Computed values

Compound	Symmetry	System	Functional	Result
lone palladium adatom on suspended monolayer graphene with a carbon monovacancy	-	where it lands	r2SCAN+rVV10	electrons lost by Pd according to Bader charge analysis 0.40 e; Hirshfeld atomic spin moment, Pd 0.00 μ_B; total spin moment of the cell 0 μ_B; minimum Pd–C distance 1.93 angstrom
Pt	Fm-3m, No. 225	palladium replacing platinum at the intrinsic stacking fault on the (111) plane	r²SCAN	Bader charge on Pd at the site closest to the fault plane 0.17 e; distance between palladium and its closest atom, for Pd on the site nearest the fault plane 2.787 angstrom; Bader charge of Pd far from the fault 0.17 e; nearest-neighbor distance of Pd far from the fault 2.784 angstrom; relaxation volume far from the fault -0.5 Å³
one Pd atom on free-standing monolayer 1H-MoS2 with two neighbouring empty S columns	-	where it lands	r2SCAN+rVV10	electrons lost by Pd according to Bader charge analysis -0.12 e; Hirshfeld atomic spin moment, Pd 0.00 μ_B; total spin moment of the cell 0 μ_B; minimum Pd–Mo distance 2.61 angstrom
TiSi2	Fddd, No. 70	Pd diffusion by exchange with a vacancy, on Si's site, paired with a vacancy of Si, axes a < b < c	r²SCAN	Bader charge on Pd in the most stable configuration -0.96 e; magnetic moment of Pd in the lowest-energy state 0.0 μ_B; relaxation volume in the lowest-energy state 2.9 Å³; shortest Pd–Si interatomic distance in the most stable configuration 2.51 angstrom; shortest Pd–Ti interatomic distance in the most stable configuration 2.56 angstrom
ScAl3	Pm-3m, No. 221	Pd diffusion by exchange with a vacancy, on Al's site, paired with a vacancy of Al	r²SCAN	Bader charge on Pd in the most stable configuration -1.85 e; magnetic moment of Pd in the lowest-energy state 0.0 μ_B; relaxation volume in the lowest-energy state -2.2 Å³; shortest Pd–Al interatomic distance in the most stable configuration 2.79 angstrom; shortest Pd–Sc interatomic distance in the most stable configuration 2.95 angstrom
one palladium atom on free-standing monolayer 1H-WSe2 with oxygen in place of one selenium of the upper face	-	where it lands from above	r2SCAN+rVV10	electrons lost by Pd according to Bader charge analysis 0.10 e; Hirshfeld atomic spin moment, Pd 0.00 μ_B; total spin moment of the cell 0 μ_B; minimum Pd–Se distance 2.40 angstrom; minimum Pd–W distance 2.82 angstrom
Si	Fd-3m, No. 227	Pd in an interstitial site at the intrinsic (111) stacking fault, charge 0	r2SCAN (VASP)	net atomic charge of Pd from Bader analysis, lowest-energy site in the fault -0.7 e; minimum Pd–Si separation for the most stable site within the fault 2.382 angstrom; Bader charge of Pd far from the fault -0.4 e; minimum Pd–Si distance far from the fault plane 2.449 angstrom; relaxation volume far from the fault 7.8 Å³
isolated Pd atom on substrate-free 1T-PtSe2 single layer with a cross-layer Se vacancy pair on nearest-neighbour top and bottom sites	-	where it lands	r2SCAN+rVV10	electrons lost by Pd according to Bader charge analysis 0.08 e; Hirshfeld atomic spin moment, Pd 0.00 μ_B; total spin moment of the cell 0 μ_B; minimum Pd–Pt distance 2.56 angstrom